Computed values

Formula, Symmetry, Case, Functional, Remark, ⁶⁹Ga quadrupole coupling constant [MHz], Voronoi spin population of the atom [electrons]
wurtzite GaN, P63mc, "vacancy of Ga next to interstitial F, charge +1, spin 3/2, about C3v symmetry, nucleus: Ga with 4 N at 1.94 to 1.98 Å, 4.94 Å from the atom with the most spin", DD-PBE0 on HSE06 geometries, a state with opposed spins is lower; the ground state is unsure, 10.3, 0.001